Simulation summary

Compound & Space group & Case & Method & Result \\
\hline
Nb₂Cr₃Fe & R3̄m, #166 & Sc_Nb center, on 1 of 8 sublattice sites & r2SCAN & electronic density of states near the Fermi level (within about 0.4 eV) 0.829 states/eV per atom; spin polarization around the Fermi energy 27.54 %; total spin magnetic moment of the cell 12.17 Bohr magnetons; largest local magnetic moment (spin contribution) 2.505 Bohr magnetons \\
TiTaMnIr & - & thin film exposing the (110) face, thickness ≈ 9 Å & PBEsol & work function φ 4.64 eV \\
Al3PAs2 & P63mc & - & MACE-MPA-0 (machine-learned potential) & C44 30.97 GPa; νH 0.318; calculated Vickers hardness (empirical relation) 5.381 GPa; longitudinal wave speed cL in a polycrystal 6.446 km s⁻¹; polycrystalline shear wave velocity 3.331 km s⁻¹; Debye temperature from elastic constants 392.9 K \\
Li₃LaAt₆ & C2, #5 & - & HSE06 & theoretical width of the largest electronic gap close to EF 3.690 eV; theoretical energy of the lowest unoccupied state relative to the highest occupied state 3.690 eV \\
CdZn₂O₃ & Cc, #9 & (0 1 0)-oriented surface, 10.1 Å thick film & r2SCAN & VBM depth below vacuum 5.70 eV \\
Sc₅RuPd₄ & P4/mmm, #123 & (1 1 0)-oriented surface, 6.9 Å thick film & BEEF-vdW & theoretical band gap 0.00 eV \\
TiN & - & Ga_Ti center, on 1 of 16 sublattice sites & r2SCAN & substitutional energy 4.27 eV \\
GaAl₂PSb₂ & Cm, #8 & (0 1 0)-oriented surface, 6.3 Å thick film & HSE06 & surface formation energy 0.69 J/m² \\